Computed values

[RPBE on r2SCAN geometries] Pd2Si (space group P-62m, #189), Sn impurity, chemical potentials bounded by the elemental phases or spontaneous vacancy formation, competing compounds not considered (remark: the same calculation in r2SCAN missed its lab check; this route is in doubt): equilibrium activation energy Q for diffusion via Pd vacancies in the Pd-rich limit, measured from its lowest-energy site = 5.15 eV, Si-rich equilibrium activation enthalpy of diffusion via V_Pd, with its most stable site as the zero of energy = 1.34 eV